Simulation summary

When gaseous GeFCl (name: chlorofluorogermylene) is calculated with B2GP-PLYP-D3(BJ)//ωB97X-D3(BJ), the IE_v is 10.99 eV.

When an O atom (bonded to 4 In; 3.52 Å from the defect) at interstitial H (charge +1; as a hydroxyl; nearest metals Zn at 2.6 Å, In at 2.7 Å, In at 2.8 Å, Ga at 3.2 Å and Ga at 3.2 Å) in InGaZnO₄ (amorphous, low density, 5.53 g/cm³) is calculated with r2SCAN meta-GGA (remark: such values missed their lab check; a learned potential made the glass; includes a lasting rearrangement of the glass; the sign means little, as η is near 1), the oxygen-17 quadrupolar coupling C_Q is 0.54 MHz and the electric-field-gradient (EFG) asymmetry η is 0.97.

When solid W(dmamp)2(NtBu)2 (molecular crystal, space group P-1, 2 formula units per primitive cell) is calculated with rev-vdW-DF2, the mean W-N bond length is 1.993 Å, the mean W-O bond length is 1.959 Å, the closest intermolecular H···H contact is 2.04 Å, the closest intermolecular C···C contact is 3.39 Å and the min. intermol. C-H dist. is 2.87 Å.

We ran transition-state theory with Eckart tunneling on r²SCAN-D4//ωB97X-D3(BJ) on the gas-phase reaction HF + SiH(NH2)3 → H2 + SiF(NH2)3 (second reactant: a molecular model of a hydride on nitride; surface modeled: silicon nitride) (remark: not checked against measurements) and found that its log10 k at 100 °C (high-pressure limit, k in cm³ molecule⁻¹ s⁻¹) is -22.3, its log10 k at 200 °C (high-pressure limit, k in cm³ molecule⁻¹ s⁻¹) is -20.5, its log10 k at 300 °C (high-pressure limit, k in cm³ molecule⁻¹ s⁻¹) is -19.3 and its log10 k at 400 °C (high-pressure limit, k in cm³ molecule⁻¹ s⁻¹) is -18.4.

We ran r2SCAN meta-GGA on missing oxygen atom in amorphous In-Ga-Zn oxide with In, Ga and Zn in the atomic ratio 5:1:6 (mean over O sites bonded to 1 In + 1 Ga + 1 Zn) (remark: a learned potential made the glass; not checked against measurements) and found that its ΔE relative to the O-site average, q = +2 is 0.09 eV.

We ran one-shot HSE06 on r²SCAN+rVV10 orbitals and geometries on a freestanding (10-10)-oriented film of wurtzite AlN (P63mc, 6 cation layers thick) (bare) (remark: this method missed its lab check; the k-mesh can miss a band edge) and found that its bulk-referenced ionization potential (average of the two surfaces) is 6.81 eV.

When the surface reaction CHCHCHCH(a) → CHCHCCH(a) + H(a) on the Si termination of hexagonal MoSi₂(10-11) is calculated with r²SCAN+rVV10//rev-vdW-DF2 (remark: not checked against measurements), the ΔEr (each adsorbed species calculated separately) is -0.47 eV.

We ran scalar-relativistic LDA on an isolated pair of neutral N and Ne atoms (lowest electronic state found, relative to the separate atoms) (remark: not checked against measurements) and found that its E_int at R = 2.2 Å is 0.104 eV, its E_int at R = 2.4 Å is 0.009 eV and its E_int at R = 2.6 Å is -0.021 eV.

When an Ca_Hf + V_O complex at the (010)-plane 180° domain wall in Pca2₁ orthorhombic Hf₀.₅Zr₀.₅O₂ (with the tetragonal pattern reversed and the polar layers in register, which is locally Pbca, cations ordered in planes that alternate along c, charge 0, defect at (0, 0, 0) and (0.25, -0.25, 0.25) of the non-polar parent's cell, 3-fold O site, one defect per 53 Å² of wall, wall moving with oxygen crossing the cation plane) is calculated with r²SCAN+rVV10 (remark: not checked against measurements), the energy barrier for the DW to step through the point defect, easy direction of motion is 0.803 eV, the migration barrier for the domain-wall step through the defect, harder direction is 0.925 eV, the highest overall energy barrier for domain-wall motion past the defect in the easier direction is 0.841 eV, the highest overall energy barrier for domain-wall motion past the defect in the harder direction is 0.925 eV and the intrinsic domain-wall motion barrier (no defect) for the same wall area is 0.743 eV.

When the gas-phase oxidative addition MoBr4 + Si2H6 → Mo(SiH3)2Br4 is calculated with PW6B95-D3(BJ) on a saddle from the learned potential OrbMol-v2 (remark: not checked against measurements; DFT didn't confirm this saddle), the TS electronic energy relative to the isolated reactants (singlet surface, step 2 of 2) is 77.6 kJ mol⁻¹.

We ran r²SCAN+rVV10 on the reaction BH2* → BH* + H* (decomposition of an adsorbed fragment; the group's H moves to a surface Si atom that is three or more bonds from its site, and its B atom bonds to a surface Si atom that is two bonds from its site) at the two atoms of one dimer (Si-BH2 and Si-H) on otherwise clean silicon(001)-2×1, strained by −1.5% in-plane (2.29 nm² cell) (remark: a state with two lone dangling bonds may have a lower, spin-polarized form; the initial surface has a lower form; the surface rearranged as it relaxed) and found that its zero-point vibrational contribution to the energy of reaction is -0.01 eV.

When V,N-codoped polar orthorhombic HfO₂ (Pca2₁) with V on 12.5% of cation sites and N on 6.25% of anion sites (stress-free, one quasi-random Hf28V4O60N4 cell, uniform polarization reversal through the tetragonal structure) is calculated with HSE06 on r²SCAN+rVV10 geometries (remark: not checked against measurements; the tetragonal structure is distorted), the ferroelectric switching energy barrier is 90.5 meV per formula unit.

When *CCCHCHCCHO → *CCCHCHCCO + *H over Mo(111) is calculated with RPBE//rev-vdW-DF2 (remark: not checked against measurements), the ΔEr (each adsorbed species calculated separately) is -0.53 eV.

When *BH₂F → *BH₂ + *F over Ru(0001) is calculated with rev-vdW-DF2, the B-F bond length in the transition state (breaking bond) is 2.32 Å, the absolute value of the transition-state imaginary frequency, frozen slab is 138 cm-1, the q_Bader(ads) at the TS is -0.64 e and the ZPE correction to Ea,fwd is 0.02 eV.

We ran r²SCAN+rVV10 on a ferroelectric Pca2_1 Hf₀.₅Zr₀.₅O₂(001) film sandwiched between W(110) electrodes under short-circuit conditions (8 cation planes thick, ordered alloy, bcc W strained to fit the film, abrupt single-domain model, polarization counted from cubic fluorite, with 1/6 O added for each outermost cation at its top interface, polarized away from the top interface, planes counted from the interface that the polarization points away from) (remark: not checked against measurements) and found that its DOS at the Fermi level in cation layer 1 is 0.073 per eV per cation, its DOS at the Fermi level in cation layer 2 is 0.0032 per eV per cation, its DOS at the Fermi level in cation layer 3 is 0.00022 per eV per cation, its DOS at the Fermi level in cation layer 4 is 2e-05 per eV per cation, its DOS at the Fermi level in cation layer 5 is 5.6e-05 per eV per cation and its DOS at the Fermi level in cation layer 6 is 0.00063 per eV per cation.

We ran r²SCAN+rVV10 on GaEt3 adsorbed on hydroxylated rutile SnO2(110), with 4.7 terminal OH and 4.7 bridging OH per nm² (coverage 0.78 per nm², reacted: split into GaC4H10 (on O) and C2H5 (on O), 1 Ga-C bond opened) (remark: not checked against measurements; electrons probably enter the slab's conduction band, so it's sensitive to the cell and method; depends on the slab's thickness; other products may be lower) and found that its E_ads for reactive adsorption from the gas phase (negative if exothermic) is -1.30 eV.